{"compound": "*CH3CH2OH → *CH3CHOH + *H on CH2CHCH2*-precovered Rh(111), 3.0 CH2CHCH2* nm⁻²", "system": "1.01 nm² of surface per periodic cell", "method": "rev-vdW-DF2", "remark": "this method missed its lab check on clean surfaces' barriers; any barrier to entering the layer is left out", "transition-state energy referenced to the vapour-phase reactant [eV]": 0.11}
{"compound": "Co(CH2CHCH2)(CO)3* → Co(CO)3* + CH2CHCH2* step on a mixed Co/Si-terminated CoSi(100) slab carrying 5.1 co-adsorbed I per nm²", "system": "1.56 nm² of surface per periodic cell", "method": "r²SCAN+rVV10//rev-vdW-DF2", "remark": "the same calculation in rev-vdW-DF2 missed its lab check on clean surfaces' barriers; any barrier to entering the layer is left out; the slab's lower magnetic state isn't used", "transition-state energy referenced to the vapour-phase reactant [eV]": 0.39}
{"compound": "*H2O2 → *OOH + *H on C6H6*-precovered Mo(110), 1.7 C6H6* nm⁻²", "system": "1.75 nm² of surface per periodic cell", "method": "optB88-vdW//rev-vdW-DF2", "remark": "the same calculation in rev-vdW-DF2 missed its lab check on clean surfaces' barriers; only an estimate, as no saddle converged; a reactant or product has no intact minimum", "transition-state energy referenced to the vapour-phase reactant [eV]": -0.68}
{"compound": "cleavage of RuCl4* into RuCl3* and Cl* on CsCl-structured RuSi(110) with Ru/Si termination and 12.3 preadsorbed H per nm²", "system": "0.97 nm² of surface per periodic cell", "method": "optB88-vdW//rev-vdW-DF2", "remark": "the same calculation in rev-vdW-DF2 missed its lab check on clean surfaces' barriers; the saddle has no imaginary mode on a rigid slab; the layer rearranges into a higher form than its reference, and a lower one may exist", "transition-state energy referenced to the vapour-phase reactant [eV]": -1.71, "transition-state energy relative to that on the clean surface, both referenced to the gas phase [eV]": 2.16}
{"compound": "conversion of adsorbed H2O to adsorbed OH plus adsorbed hydrogen on Ru(10-15) covered beforehand by 1.2 DMPD per nm²", "system": "1.69 nm² cell, dmpd: 2,4-dimethylpentadienyl", "method": "RPBE//rev-vdW-DF2", "remark": "any barrier to entering the layer is left out", "transition-state energy referenced to the vapour-phase reactant [eV]": 0.38}
{"compound": "reaction Ni(tmeda)Cl2* → NiCl2* + tmeda* on Al/Ni-terminated NiAl(110) precovered with 21.9 Ni per nm²", "system": "1.64 nm² cell, tmeda: tetramethylethylenediamine", "method": "optB88-vdW//rev-vdW-DF2", "remark": "the same calculation in rev-vdW-DF2 missed its lab check on clean surfaces' barriers; the path may rise further; only an estimate, as no saddle converged", "transition-state energy referenced to the vapour-phase reactant [eV]": -2.71}
{"compound": "reaction Ir(cod)(Cp)* → Ir(cyclo[CCHCHCHCH])(cod)* + H* on Ir(111) precovered with 7.4 O per nm²", "system": "1.61 nm² cell, cod: 1,5-cyclooctadiene", "method": "RPBE//rev-vdW-DF2", "remark": "the barrier may be too high, as the path starts above the reactants' lowest state; any barrier to entering the layer is left out", "transition-state energy referenced to the vapour-phase reactant [eV]": 1.42}
{"compound": "the reaction Cu(hfac)2* → Cu(CF3C(O)CC(CF3)O)(hfac)* + H* on Al-terminated θ-CuAl2(001) precovered with 2.7 C2H5 per nm²", "system": "1.83 nm² cell, hfac: hexafluoroacetylacetonate", "method": "RPBE//rev-vdW-DF2", "remark": "the surface itself rearranges; a lower path, on which other bonds change too, may exist; further bonds break past the saddle", "transition-state energy referenced to the vapour-phase reactant [eV]": 1.51}
{"compound": "surface reaction SiH3N(CH3)2_ad → SiH2N(CH3)2_ad + H_ad on Si-terminated MoSi2(112) (tetragonal phase) in the presence of 14.5 coadsorbed F per nm²", "system": "1.24 nm² of surface per periodic cell", "method": "RPBE//rev-vdW-DF2", "remark": "the layer has a lower arrangement that the search missed; the barrier may be too high, as the path starts above the reactants' lowest state; the surface itself rearranges; the layer rearranges into a higher form than its reference, and a lower one may exist; may include a further rebuilding of the surface", "transition-state energy referenced to the vapour-phase reactant [eV]": 1.83, "transition-state energy relative to that on the clean surface, both referenced to the gas phase [eV]": 1.61}
{"compound": "decomposition of Si3H8* to SiH3SiH2SiH2* + H* over Ni/Si-terminated NiSi(111) in the presence of coadsorbed CH2CHCH2 (1.7 nm⁻²)", "system": "1.16 nm² of surface per periodic cell", "method": "optB88-vdW//rev-vdW-DF2", "remark": "the same calculation in rev-vdW-DF2 missed its lab check on clean surfaces' barriers; the saddle has no imaginary mode on a rigid slab; any barrier to entering the layer is left out; the saddle is mainly another motion than the bond's breaking", "transition-state energy referenced to the vapour-phase reactant [eV]": -0.60}
{"compound": "elementary step Si2H6* → SiH3SiH2* + H* on the F-precovered (5.1 per nm²) Si-terminated IrSi(011) surface, axes b < a < c", "system": "1.57 nm² of surface per periodic cell", "method": "optB88-vdW//rev-vdW-DF2", "remark": "the same calculation in rev-vdW-DF2 missed its lab check on clean surfaces' barriers; any barrier to entering the layer is left out", "transition-state energy referenced to the vapour-phase reactant [eV]": -0.74}